Calculated properties

(001)-oriented Y₅Ir₂ surface in C2/c, monoclinic, 10.6 Å thick film; LDA; vacuum work function: 2.80 eV
MnRh5In4 in P4/mmm; r²SCAN; magnetic moment per atom: 0.47 μB/atom
Ti7Al6 in R-3m, neutral Ti-on-Al antisite, 52-atom cell, Al-rich; GGA-PBEsol; defect formation energy: 1.74 eV
KCaAs in P4/nmm, tetragonal, neutral arsenic vacancy defect (Vac(As)), 24-atom simulation cell; r²SCAN; M_tot per cell: 1 Bohr magnetons; maximum local spin moment: 0.037 Bohr magnetons
Mn3Pt2Ni5 in Pmmm, (110) surface, 4.2 Å film; PBEsol+DMFT; maximum PM-phase persistent d-shell moment: 3.965 Bohr magnetons; largest instantaneous d-shell moment m_inst: 4.050 Bohr magnetons
TaNb8 in I4/mmm, (100) surface, 9.8 Å film; GGA-PBEsol; specific surface energy: 2.58 J/m^2
LaCu₄P₃ in P4/mmm, tetragonal, carbon on the phosphorus site (C(P)) (4-fold site), on 1 of 12 sublattice sites; r²SCAN; substitutional energy: 3.26 eV
Sn2GeSi in Ama2, neutral Si-on-Ge antisite, 32-atom cell; r²SCAN; electronic density of states near the Fermi level (within about 0.4 eV): 0.097 states/eV per atom
Zr₂MoRh in Fm3̄m, cubic, neutral antisite molybdenum on the rhodium sublattice (Mo(Rh)), 32-atom host supercell, chemical potentials taken from the elemental phases; optB86b-vdW (remark: doubtful: it includes the strain energy of another functional's geometry); defect formation energy: 2.05 eV
(101̄0)-oriented VAl₅ surface in P6₃22, hexagonal, 4.2 Å thick film; r²SCAN (remark: doubtful); spin polarization near E_F: 6.99 %
1T-niobium(IV) sulfide in P3̄m1, trigonal, nitrogen on the sulfur site (N(S)), on 1 of 18 sublattice sites; r²SCAN+D3(BJ)-ATM; electronic density of states near the Fermi level (within about 0.4 eV): 0.426 states/eV per atom
Cu₄Zn₃ in C2/m, monoclinic; r²SCAN; electronic density of states near the Fermi level (within about 0.4 eV): 0.259 states/eV per atom
Y₁₀CdAg in I4/mmm, tetragonal; r²SCAN; ΔE_f: -0.08 eV/atom
(010)-oriented Sc₄GaN₅ surface in Immm, orthorhombic, 8.9 Å thick film; HSE06; electron affinity (EA): 2.71 eV
ScIrSn in P-62m, (10-10) surface, 19.5 Å film; GGA-PBEsol; specific surface energy: 1.67 J/m^2
Pd₃AuSn, (001) slab, ~9 Å thick, indexed on the ordered crystal's axes, outermost Sn replaced by In; HSE06; computed band gap E_g: 0.00 eV
Ga₄Al₂AsSb₅ in P3m1, trigonal, bismuth on the antimony site (Bi(Sb)) (site 3 of 5), on 1 of 20 sublattice sites; SCAN+rVV10 (remark: doubtful: it includes the strain energy of another functional's geometry); substitutional energy: 0.50 eV
ruthenium monoboride in I4₁md, tetragonal; rev-vdW-DF2; electronic density of states near the Fermi level (within about 0.2 eV): 0.656 states/eV per atom; mean Fermi speed: 3.070 10⁵ m/s
Nb₅W₂ in I4/mmm, tetragonal, neutral tungsten vacancy defect (Vac(W)), 35-atom cell, W-rich growth conditions; GGA-PBEsol; defect formation energy: 3.86 eV
Mg3HgSe4 in Pmn21, Zn substituting for Hg, 1 in 4; HSE06; computed widest gap in the density of states around E_F: 2.672 eV; computed E_LUMO − E_HOMO: 2.672 eV
ScAl₂Si in P4/mmm, tetragonal, germanium on the aluminum site (Ge(Al)), on 1 of 16 sublattice sites; LDA; electronic density of states near the Fermi level (within about 0.4 eV): 0.404 states/eV per atom
(010)-oriented Ca₂PF surface in Pmmn, orthorhombic, 10.6 Å thick film; PET-MAD-S 1.6 (machine-learned potential); specific surface energy: 0.86 J/m^2
InGe₆Te₈ in R3̄, rhombohedral, atomically thin sheet, 2 layers thick; HSE06; vacuum work function: 5.20 eV
(010)-oriented AgCuO₂ surface in P2₁/c, monoclinic, 9.8 Å thick film; LDA; vacuum work function: 6.06 eV
tantalum(III) nitride in P6̄2m, hexagonal, copper on the tantalum site (Cu(Ta)) (3-fold site), on 1 of 18 sublattice sites; r²SCAN; cell length a: 5.200 Å; lattice constant c: 2.898 Å; mean distance between the dopant and its 3 nearest neighbours: 2.036 Å; relative change in mean atomic volume: -0.415 %
CoPt3Al4 in Im-3m; r²SCAN; ΔE_f: -0.91 eV/atom
BaOsCoO₆ in P312, trigonal; r²SCAN+rVV10 (remark: doubtful: it includes the strain energy of another functional's geometry); ΔE_f: -1.73 eV/atom
InBiS in C2/m, monoclinic, atomically thin sheet, 3 layers thick; optB88-vdW; directional harmonic mean hole mass ⟨1/m_h*⟩⁻¹: 0.172 mₑ
Ta₂Pd₃ in I4/mmm, tetragonal, vanadium on the tantalum site, on 1 of 10 sublattice sites; HSE06; electronic density of states near the Fermi level (within about 0.4 eV): 0.541 states/eV per atom
(100)-oriented CrIr₂Rh surface in I4/mmm, tetragonal, 3.8 Å thick film; GGA-PBEsol; specific surface energy: 3.21 J/m^2
Ti₃Sn in Pm3̄m, cubic; SG4; electronic density of states near the Fermi level (within about 0.4 eV): 1.469 states/eV per atom
(010)-oriented Y₃Au₂Zn₃ surface in Cmcm, orthorhombic, 10.3 Å thick film; GGA-PBEsol; specific surface energy: 1.08 J/m^2